Calculated properties

La4Se5S (P-1) was studied in DFT-HSE06, where its effective mass of electrons equals 0.56 m0. SrV2PdSe8 (P-3) was studied in DFT-PBEsol (remark: doubtful: the gap is so narrow that the bands may be inverted), where its effective mass of electrons equals 0.48 m0. Within DFT-HSE06, CdS5Sr4 (I4/mmm) is found to have an effective mass of electrons of 0.34 m0. K4PdPtH4 (Cmmm) was studied in mBEEF, where its effective mass of electrons equals 0.39 m0. Sr2ZnO3 (Immm) was studied in DFT-PBEsol, where its effective mass of electrons equals 0.32 m0. Al2GaIn2P5 (I-4m2) was studied in DFT-PBEsol (remark: doubtful), where its effective mass of electrons equals 0.26 m0. LaN2OTa (Ima2) was studied in optB86b-vdW, where its effective mass of electrons equals 0.39 m0. Within BLYP, LaNaOTe (P4/nmm) is found to have an effective mass of electrons of 1.17 m0. Ca5Se4Te (Immm) was studied in DFT-PBEsol (remark: doubtful), where its effective mass of electrons equals 0.37 m0. Within TASK, AgAlMg2Te4 (I-42m) is found to have an effective mass of electrons of 0.23 m0. Within HLE16, LiPZn (P6_3mc) is found to have an effective mass of electrons of 0.27 m0. MgTiRhAl (F-43m) was studied in DFT-PBEsol, where its effective mass of electrons equals 1.33 m0. Within vdW-DF3-opt1, AlB2N2P (I-4m2) is found to have an effective mass of electrons of 0.35 m0. MgSnPAs (I212121) was studied in DFT-PBEsol, where its effective mass of electrons equals 0.09 m0. Within DFT-PBEsol, Sc2Se2Te (Immm) is found to have an effective mass of electrons of 0.41 m0. Within DFT-r2SCAN, FrCs3Br4Cl4 (Amm2) is found to have an effective mass of electrons of 1.38 m0.